DFT results

Compound  Symmetry  System  Method  Remark  Threshold energy hν for an absorption coefficient of 1 per micron [eV]
MnScGaS4  Pnma  gap: HSE06, wavelength: 589, thickness: 500  r²SCAN with independent particles and HSE06's gap, where absorption reaches 1 per μm  -  2.82
pyrite-type MgTe<sub>2</sub>  Pa-3  gap: own, wavelength: 1550, thickness: 500  r²SCAN with independent particles and HSEsol's gap, where absorption reaches 1 per μm  0.55 eV above the gap  2.34
cristobalite-like GeSe<sub>2</sub>  I-42d  gap: HSE06, wavelength: 589, thickness: 500  r²SCAN+rVV10 with independent particles and HSE06's gap, where absorption reaches 1 per μm  by direct transitions alone, 0.47 eV above the indirect gap  2.84
MgP4Te  P21  -  r²SCAN+rVV10 with independent particles and HSE06's gap, where absorption reaches 1 per μm  -  0.68